Calculated properties

formula; functional; remark; result
HfPt₃/InP(001) interface; r²SCAN with HSE06 band edges; this method failed its lab check; "electron barrier 0.36 eV; hole barrier 0.98 eV"
HfNBr on MoS2; r²SCAN+rVV10; -; "binding energy 15.77 meV/Å²; spacing 3.478 Å; interface dipole -0.086 eV"
Pnma Ca2Sn(001) on I41/amd TiO2(101); r²SCAN+rVV10 with HSE06 band edges; -; "valence offset (film less substrate) 3.46 eV; conduction offset (film less substrate) 0.24 eV"
tetragonal AlGaAs₂(001) [zincblende (100)]/SiO₂(001) [I4̄2d]; r²SCAN+rVV10; -; "work of separation 0.74 J/m²; shortest distance across 1.80 Å; interface dipole -1.72 eV"
Fd-3m La2Hf2O7(110) on Fm-3m PbTe(110); r²SCAN+rVV10 with HSE06 band edges; -; valence offset (film less substrate) -3.84 eV
largely disordered Zr3Ti on amorphous ZrO2 with 7 O/nm² between them; r2SCAN; "a learned potential made the glass; this method failed its lab check"; effective work function 3.478 eV
cubic GaSb(110)/tetragonal CdSnAs₂(110); r²SCAN+rVV10; -; "work of separation 1.37 J/m²; shortest distance across 2.42 Å; interface dipole -0.07 eV"
film of cubic RbF(100) on tetragonal PbTiO₃(100); r²SCAN+rVV10 with HSE06 band edges; -; "valence offset (film less substrate) -3.64 eV; conduction offset (film less substrate) 1.24 eV"
bilayer of NaInI₄O₁₂; r²SCAN+rVV10; -; "work of separation 0.847 J/m²; shear stiffness 64.3 GPa/nm; gap between the layers' outermost nuclei 0.580 Å"
amorphous BaTiO3 on GaN; r2SCAN; a learned potential made the glass; "insulator density 4.274 g/cm³; insulator's optical permittivity 3.422"
P4/mmm SrNb4O6(001) on F-43m CdS(100); r²SCAN+rVV10; -; "shortest distance across 2.29 Å; interface dipole -2.30 eV"
largely disordered LuZn on amorphous Al2O3 with 4.5 O/nm² between them; r2SCAN; a learned potential made the glass; work function of the parted electrode 3.467 eV